Calculated properties

When an O atom (in O2; bonded to O, and to C of the surface) of reacted O2 (turned into CH3O2 (with CH3 from the slab, on Si)) on OSiMe3- and OH-terminated amorphous SiO2 (2.1 and 2.1 per nm², respectively) (adsorbed at an areal density of 0.69/nm²) is calculated with r2SCAN ΔSCF on r2SCAN+rVV10 geometries (remark: its lab check passed, but had no case like this; one small patch, and a learned potential made the glass; the surface is metastable, as it has a lower form; other products may be lower), the O 1s initial-state shift vs. the substrate line is 1.10 eV.
When an O atom (in C11H10Co2O5; bonded to C; one of 3 alike) of the adsorbed product of the step CCTBA → CO* + C11H10Co2O5* (CCTBA dissociates at its Co-C bond) on pristine (-111) facet of m-HfO2 (adsorbed at an areal density of 0.76/nm²) is calculated with r2SCAN ΔSCF on r2SCAN+rVV10 geometries (remark: not checked against measurements; the product may have lower forms), the initial-state part of the O 1s shift (relative to O bonded to C in gaseous CCTBA) is 0.26 eV.
When a surface O atom (bonded to H and 3 La, and to Hf of the adsorbate; donating an H bond to O; 0.1 Å below the adsorbate-free surface's top heavy atom) beside the adsorbed product of the step O-Hf(NMe2)3* + H2O → O-Hf(NMe2)2(OH)* + HNMe2 (earlier: Hf(NMe2)4 binds at O-H and loses NMe2 as HNMe2) on hydroxylated hexagonal La2O3(0001) surface at a coverage of 10.0 OH nm⁻² (adsorbed at an areal density of 0.83/nm²) is calculated with r2SCAN ΔSCF on r2SCAN+rVV10 geometries (remark: its lab check passed, but had no case like this; one of several forms of this termination; the surface is metastable, as it has a lower form; the substrate's O line converged slowly; the product may have lower forms), the O 1s initial-state shift vs. the substrate line is 0.95 eV.